Simulation summary

r²SCAN+rVV10 gives an unsupported (111) nanosheet comprising 6 cationic layers of orthorhombic Pca21-ZrO2 (polar axis c, with 1 × (OH⁻ added on the positive face and H⁺ added on the negative face), doped with 1 Ge for Zr per 46 Å² cell, dopants in the middle layers) (remark: not checked against measurements) a Ge dissolution energy from rutile-phase GeO2, with monoclinic ZrO2 as by-product of 1.147 eV per Ge.